Crystal, Symmetry, System, Theory, Result, measured
Ag2CdGeS4, Pmn21, -, HSE, calculated minimum direct band gap 1.78 eV, "Ag2CdGeS4 (orthorhombic, Pna2_1, Pna21): band gap = 2.32 eV"
GaSiO3, I41/a, "neutral O vacancy, O-rich", r²SCAN, formation energy 4.4 eV, -
NiIrIn, "C2/m, #12", -, r²SCAN, lowest antisite pair formation energy 0.19 eV, -
L10 TiGa, -, -, DFT-LDA, magnetic moment 0.0 μB/atom, -